Within r2SCAN, the Be(Al)–Si(Al) center in zinc-blende AlAs (space group F-43m) (charge 0, Cs symmetry) is found to have a mean distance from Be to 4 As neighbours (for the defect's Be, 64-site cell, one k-point) of 2.318 Å, a mean distance from Si to 4 As neighbours (for the defect's Si, 64-site cell, one k-point) of 2.405 Å and a net spin moment of 0 μB.